1. AuAgCl6 (P312), +1.12% shear strain between [0001] and [1-100]: r2SCAN total energy per atom referenced to zero strain 0.077 meV/atom, shear stress 0.099 GPa